DFT results

At the HSE06 level, monoclinic Nb5Ga (P2/m, No. 10) shows a θD from elastic constants of 332.4 K.

At the PET-OMAD-S+D3(BJ) (machine-learned potential) level, KNa2InCl6 (R-3) shows an elastic tensor component C44 of 13.74 GPa, a Poisson's ratio (Voigt–Reuss–Hill average) of 0.298, a polycrystalline P-wave velocity of 3.805 km s⁻¹, a transverse elastic wave velocity in the polycrystal of 2.041 km s⁻¹ and a θD from elastic constants of 227.7 K.